{"compound": "the reaction Ru(cod)(CO)* → Ru(cod)* + CO* on Ru(0001)", "system": "cod: 1,5-cyclooctadiene", "method": "rev-vdW-DF2", "remark": "this method missed its lab check; an earlier saddle may be higher", "activation energy (E_a) relative to the adsorbed reactant state [eV]": 0.29}
{"compound": "decomposition of surface-bound Mo(OH) to surface-bound MoO and hydrogen adatom on Mo(111)", "method": "rev-vdW-DF2", "remark": "this method missed its lab check", "activation energy (E_a) relative to the adsorbed reactant state [eV]": 1.02}